Computed values

Compound & Space group & System & Method & Work function [eV] \\
\hline
RuCaAsF(100) surface & No. 129 & film 8.1 angstroms in thickness & PBEsol & 3.86 \\